Computed values

We ran DFT-r2SCAN on Ba2SbSnP (P21/m, monoclinic) and found that its heat of formation is -0.98 eV per atom.
When argentic fluoride (Immm, orthorhombic) is calculated with PBEsol+D3, the density of states within about 0.4 eV of the Fermi energy is 0.681 states/eV per atom.
We ran PET-OMat-S (machine-learned potential) on FeRuPt (I4mm, tetragonal) (remark: not the ground state) and found that its Hill shear modulus is 146.6 GPa, its Hill-averaged Young's modulus is 357.7 GPa, its elastic tensor component C11 is 416.9 GPa, its elastic tensor component C12 is 34.72 GPa, its elastic tensor component C13 is 164.3 GPa and its elastic tensor component C33 is 372.7 GPa.
We ran PET-MAD-S 1.6 (machine-learned potential) on BaCaHg2Ge2 (P-6m2, hexagonal) (2 + 2 superlattice) and found that its bulk elastic modulus is 46 GPa.
When Pt2Pd2Ni2AlGa (Pmmm) (1 + 1 superlattice) is calculated with DFT-PBEsol, the ρ_calc is 12.72 g/cm³, the average distance from each atom to its closest neighbor is 2.623 Å, the a-axis length is 3.569 Å, the unit-cell edge length b is 3.858 Å, the unit-cell edge length c is 7.744 Å and the mean interatomic distance between gallium and its 12 nearest neighbouring atoms is 2.673 Å.
We ran DFT-HSE06 on wolframite-type MgWO4 (P2/c) and found that its electron effective mass m* is 2.13 m_e.
When ZrTiAl6 (I4mm) (1 + 1 superlattice) is calculated with PET-OMat-S (machine-learned potential), the bulk elastic modulus is 101 GPa.
When Mg2LiY (P4/mmm, tetragonal) (1 + 1 superlattice) is calculated with WC, the heat of formation is -0.05 eV per atom.
We ran DFT-PBEsol on Ti2Fe4AlGa (P4/mmm, tetragonal) (1 + 1 superlattice) and found that its net magnetization is 0.14 μ_B/atom.
We ran OFR2 on Zr2TaBi (P4/mmm, tetragonal) and found that its density of states within about 0.4 eV of the Fermi energy is 0.684 states/eV per atom.
We ran MACE-MPA-0 (machine-learned potential) on ordered RhAl0.5In0.5 (P-3m1, trigonal) (3 + 3 superlattice) and found that its bulk elastic modulus is 164 GPa.
We ran optB88-vdW on ZrTiMn2Co2Ga2 (P-4m2) (1 + 1 superlattice) (remark: doubtful: it includes the strain energy of another functional's geometry) and found that its heat of formation is -0.30 eV per atom.